We ran r2SCAN meta-GGA on tetragonal Sr₂ZrPtO₆ [I4/m, No. 87] (remark: doubtful) and found that its average electron effective mass is 0.43 m_0.